Simulation summary

formula; case; method; remark; segregation energy from the same defect in bulk IrAl (negative if bound) [eV]
diffusion of the pair of substitutional Mn and a vacancy on Al sites along the Σ3 (112)[1-10] symmetric tilt grain boundary in CsCl-type IrAl; -; DFT (PBEsol); not checked against measurements; 0.43
diffusion of the interstitial H along the coincidence interface of IrAl(110) with Ta-terminated WC-type TaN(0001); matched at 9:16 surface cells, rotated by 5.9°, TaN strained by -0.4% and -4.2%; DFT (PBEsol); "the same calculation in r2SCAN missed its lab check; an idealized interface"; -1.51